(2×2) reconstruction of clean GaAs(111)B, reaction Sb2(g) → Sb2* (adsorption of a growth species), lateral cell area of 1.66 nm² / rev-vdW-DF2//r2SCAN+rVV10 (remark: not checked against measurements; a bond of the slab itself opens) / adsorption energy (negative values indicate binding): -1.38 eV
atomic C on the Al-terminated γ-TiAl(110) surface, indices of the four-atom cell, 1.5 C atoms/nm², most stable site / r2SCAN+rVV10 on rescaled rev-vdW-DF2 geometries (remark: the same calculation in rev-vdW-DF2 missed its lab check on pure metals; the slab may have a lower magnetic state) / adsorption energy of carbon with respect to gaseous CH4 less 2 H2 (negative values are exothermic): 1.34 eV
single N2 on free-standing 1L 1H-MoS2 (one molecule) with one Mo and all six of its S neighbours missing / rev-vdW-DF2 on r2SCAN+rVV10 geometries (remark: r2SCAN+rVV10 missed its lab check on the few such cases measured; the molecule can also react with the sheet) / ΔE_ads in the physisorption well (negative when bound): -0.122 eV
adsorbed N atom on the Ti(0001) surface, 1.9 N atoms per nm², energetically preferred site / r2SCAN+rVV10 on rescaled rev-vdW-DF2 geometries (remark: the same calculation in rev-vdW-DF2 missed its lab check on pure metals; magnetic, but relaxed without spin) / adsorption energy for NH3(g) + * → N* + 3/2 H2(g) (negative if exothermic): -2.41 eV
adsorbed P atom on the Pd(111) surface, 1.7 P atoms per nm², energetically preferred site / BEEF-vdW on rescaled rev-vdW-DF2 geometries (remark: the same calculation in rev-vdW-DF2 missed its lab check on pure metals) / adsorption energy for PH3(g) + * → P* + 3/2 H2(g) (negative if exothermic): -1.72 eV
atomic Si on the ferromagnetic Ni(100) surface, 1.8 Si atoms/nm², most stable site / RPBE on rescaled rev-vdW-DF2 geometries (remark: the same calculation in rev-vdW-DF2 missed its lab check on pure metals) / adsorption energy of Si referenced to solid Si, negative if exothermic: -1.11 eV
adsorbed H atom on the Mo(100) surface, 1.3 H atoms per nm², energetically preferred site / rev-vdW-DF2 (remark: this method missed its lab check on pure metals) / energy change per hydrogen atom adsorbed from H2 gas (negative if energy is released): -0.73 eV